First-principles data

| formula | space group | case | method | remark | result |
|---|---|---|---|---|---|
| a-InGaO (In:Ga = 1:2) | - | O atom (bonded to 4 Ga; 3.87 Å from the defect) at an O vacancy (charge +2; the missing O was bonded to 3 Ga; nearest metals Ga at 1.9 Å, Ga at 2.2 Å, Ga at 2.6 Å, In at 2.8 Å and Ga at 3.1 Å) | r2SCAN meta-GGA | such values missed their lab check; a learned potential made the glass; includes a lasting rearrangement of the glass; the sign means little, as η is near 1 | nuclear quadrupole coupling constant C_Q of ¹⁷O -2.69 MHz; quadrupolar asymmetry 0.99 |
| one H2O molecule on free-standing graphene with a divacancy whose 4 rim atoms are replaced by N | - | in its physisorption well | r²SCAN+rVV10 | the molecule can also react with the sheet | d(COM–sheet mid-plane) 2.29 Å; in-plane radial distance r of the center of mass from the defect center 0.33 Å; angle between the line from the molecule's O to the mean of its H and the normal that points away from the sheet 136 degrees; net charge of the molecule from Bader analysis -0.02 e; smallest separation between hydrogen in the molecule and nitrogen in the sheet 2.10 Å; l_max of the O-H bonds in the molecule 0.978 Å |
| amorphous indium gallium zinc oxide with an atomic ratio of In:Ga:Zn = 1:4:1 | - | metal with the most spin at an O vacancy holding one H (charge 0; with one electron trapped on metals) | LAK on r²SCAN geometries | not checked against measurements; a learned potential made the glass; the isotropic part lacks core polarization; such forms are almost never the stable ones; some sites may ionize in a larger cell; some sites have a separate and much higher structure than the next lower charge's | mean isotropic ⁶⁹Ga hyperfine coupling constant over 17 sites where that is Ga 2542 MHz; isotropic ⁶⁹Ga hyperfine coupling, lowest of 17 sites where that is Ga 1219 MHz; isotropic ⁶⁹Ga hyperfine coupling, highest of 17 sites where that is Ga 4472 MHz; 1σ dispersion of A_iso(⁶⁹Ga) among 17 sites where that is Ga 924 MHz; isotropic ⁶⁹Ga hyperfine coupling (mean over the 10 sites where it's bonded to 3 O) 2500 MHz; isotropic ⁶⁹Ga hyperfine coupling (mean over the 3 sites where it's bonded to 3 O and 1 H) 2406 MHz |
| cubic ZnS (F-43m) containing 8.0×10²⁰ cm⁻³ substitutional Br on S sites (3.12% site fraction) | - | periodically repeated neutral dopants, lattice constants fixed at the undoped r2SCAN values, no SOC | TASK on r²SCAN geometries | the same calculation in HSE06 missed its lab check | computed doping-induced band gap change between the host-like band edges -0.055 eV |
| t-Hf0.5Zr0.5O2 (101) slab in vacuum (P42/nmc, 6 cation layers) | - | orientation indexed in a 3.6 × 3.6 × 5.2 Å cell, Hf/Zr plane-by-plane ordering, bare, Mg_Hf (1) with V_O (1) per 45 Å² cell, dopants in the middle of the film | r²SCAN+rVV10 | not checked against measurements; includes the doped film's leaving its phase; the k-mesh can miss a band edge | IE (higher-E_vac face) 6.69 eV; ionization energy (IE) on the side with the lower vacuum energy 6.62 eV; electron affinity (EA) at the higher-vacuum-level face 2.61 eV; E_vac − E_CBM on the side where the vacuum level is lower 2.54 eV; computed Eg (counting any surface states) 4.1 eV |
| HfC | Fm-3m, No. 225 | titanium diffusion via vacancies, Hf-substitutional, in a pair with V_Hf, rich limits at Δμi = 0 or zero vacancy formation energy, whichever is reached first, without other compounds | PBEsol on r²SCAN geometries | the same calculation in r2SCAN missed its lab check; a lower path may be missing; diffusion in real samples may be far faster | diffusion activation energy at the equilibrium vacancy concentration under Hf-rich conditions 13.35 eV; diffusion activation energy at the equilibrium vacancy concentration under C-rich conditions 12.13 eV |
| luzonite-type Ga3AlAs4 | - | rhodium substitutional on aluminum, chemically ordered alloy | DD-RSH-CAM | less sure for a partly filled d or f shell; a charge may not be stable | (−2/−1) charge transition level above the VBM 1.71 eV; (−2/−1) charge transition level below the CBM 0.18 eV |
| a-GaZnO (Ga:Zn = 1:2) | - | O atom (bonded to 1 Ga and 2 Zn; 3.54 Å from the defect) at interstitial H (charge -1; as a hydroxyl; nearest metals Zn at 2.5 Å, Ga at 2.5 Å, Zn at 2.6 Å, Ga at 2.7 Å and Zn at 2.8 Å) | r2SCAN meta-GGA | not checked against measurements; a learned potential made the glass; it may ionize in a larger cell; metals trap two of the electrons, and in HSE06 such forms are almost never as stable as charge +1; without the cell's charged background, about 0.2 eV higher per unit of positive charge; with the core hole its sign may differ | ΔEB(O 1s, initial state) with respect to the pristine-film O average -0.49 eV; O 1s BE shift (initial state only, same atom, defective minus pristine) -0.05 eV |
| H-covered 3C-SiC(001)-2×1 | - | reaction AlCH3(g) + H* → AlH(CH3)* (insertion in a surface bond) at a surface Si atom, 1.52 nm² cell | transition-state theory on HSE06-D3(BJ)//r²SCAN+rVV10 | not checked against measurements | log10 of the rate in s⁻¹ per unoccupied site for gas-phase reactant at 1 Torr crossing the barrier at 1100 °C 1.9; log10 of the rate in s⁻¹ per unoccupied site for gas-phase reactant at 1 Torr crossing the barrier at 1350 °C 2.1; log10 of the rate in s⁻¹ per unoccupied site for gas-phase reactant at 1 Torr crossing the barrier at 1600 °C 2.3; log10 of the surface reaction rate constant in s⁻¹, starting from the adsorbed state, at 1100 °C 9.7; log10 of the surface reaction rate constant in s⁻¹, starting from the adsorbed state, at 1350 °C 10.2; log10 of the surface reaction rate constant in s⁻¹, starting from the adsorbed state, at 1600 °C 10.5 |
| amorphous indium gallium zinc oxide with an atomic ratio of In:Ga:Zn = 10:1:1 | - | O atom (bonded to 4 In; 2.84 Å from the defect) at interstitial H (charge -1; as a hydroxyl; nearest metals In at 2.6 Å, In at 2.6 Å, In at 2.8 Å, In at 2.9 Å and Zn at 2.9 Å) | r2SCAN meta-GGA | such values missed their lab check; a learned potential made the glass; metals trap two of the electrons, and in HSE06 such forms are almost never as stable as charge +1; includes a lasting rearrangement of the glass | nuclear quadrupole coupling constant C_Q of ¹⁷O 2.17 MHz; quadrupolar asymmetry 0.05 |
| complexation reaction [Cu(CN)(H2O)3] + CN⁻ → [Cu(CN)2(H2O)2]⁻ + H2O in water | - | ligand, in any protonation state: cyanide | PBE0-D3(BJ)/SMD//B3LYP-D4 with 12 explicit outer waters | the same calculation in ωB97M-V/SMD missed its lab check; the method's mean absolute error on like measurements is 3.3 log units | log10 of the complex formation constant at 25 °C 13.2 |
| RhCl(CO)2(ads) on Al-precovered Rh(111) with an Al areal density of 11.9 × 10^14 cm⁻² | - | slab area 1.01 × 10⁻¹⁴ cm² per cell | r²SCAN+rVV10//rev-vdW-DF2 | the same calculation in rev-vdW-DF2 missed its lab check on clean surfaces; a bond is so stretched that an adsorbate may be little more than its pieces; an adsorbed state may be short-lived; it may split as it lands; the search may have missed a lower arrangement of the layer; the slab's lower magnetic state isn't used | surface binding energy of the adsorbate, Eb (negative if bound) -4.43 eV; E_ads − E_ads(clean surface), positive if weaker -0.30 eV |